Computed values

Formula; Space group; Case; Functional; Remark; Result
NbRu5; Cmmm; (100) surface, 7.6 Å film; DFT (r2SCAN); -; E_surf 3.10 J m⁻²
In3BiSb2Te9; P1; neutral vacant Te site (site 3 of 9), 30-atom supercell; rVV10; -; density of states within about 0.4 eV of the Fermi energy 0.328 states/eV per atom
TiBaS4; C2/c; (001) slab, 5.6 Å thick film; hybrid DFT (HSE06); -; EA 3.12 eV
Ba2Au5SbAs2; P-4m2; -; MS0; doubtful: it includes the strain energy of another functional's geometry; formation energy per atom -0.51 eV per atom
ordered GaP0.5Sb0.5; Cm; (010) slab, 4.1 Å thick film; hybrid DFT (HSE06); -; E_surf 0.46 J m⁻²
ordered Hf0.5Ti0.5WSi2; Pm; substitutional Sb impurity at the Si site (site 1 of 4), 1 of 16 replaced; DFT (r2SCAN); -; "lattice constant a 4.896 Å; lattice parameter b 4.074 Å; unit cell dimension c 6.156 Å; average bond length at the dopant site (10 nearest neighbors) 2.767 Å; ΔV/V (per-atom volumes) 2.232 %"
Al5GaP2As4; P3m1; neutral Ga-on-Al antisite (site 5 of 5), 48-atom supercell; DFT-LDA; -; "calculated width of the largest electronic gap close to EF 1.354 eV; calculated energy of the lowest unoccupied state relative to the highest occupied state 1.354 eV"
Al4RhNiIr; Amm2; -; DFT (r2SCAN); -; volume per atom 14.2 Å3/atom
SrBaGeS4; P21/m; -; DFT (r2SCAN); -; "lattice constant a 6.785 Å; lattice parameter b 6.789 Å; unit cell dimension c 8.580 Å; volumetric mass density 3.768 g/cm3; mean NN distance 2.461 Å; β (conventional cell) 108.3 °"
Rb2YScS4; -; (11-20) film, about 8 Å thick, with Cs for the outermost Rb; DFT (r2SCAN); -; ionization potential 4.37 eV
Al2CuAg2; Imm2; -; DFT (r2SCAN); -; volume per atom 15.3 Å3/atom
PdLaGeN; P4/nmm; -; DFT (PBEsol); -; "density of states within about 0.2 eV of the Fermi energy 0.383 states/eV per atom; shear modulus (VRH average) 51.09 GPa; Young's modulus (Voigt–Reuss–Hill average) 135.8 GPa; C11 156.6 GPa; C12 112.3 GPa; C13 104.3 GPa"
NiGe; P4/nmm; Cu substituting for Ni, 1 in 16; r²SCAN+rVV10; doubtful: it includes the strain energy of another functional's geometry; energy of substitution 1.02 eV
molybdenum(VI) oxide-II; P21/m; substitutional Bi impurity at the Mo site, dopant: Bi, 25%; r²SCAN+rVV10; -; total spin moment per cell 1 μ_B
Ca8PdAu5Zn2; Fmm2; -; hybrid DFT (HSE06); -; density of states within about 0.4 eV of the Fermi energy 0.456 states/eV per atom
Bi2AuAg7In4Sb2; Cm; -; PET-OMAD-S (machine-learned potential); -; formation energy per atom 0.01 eV per atom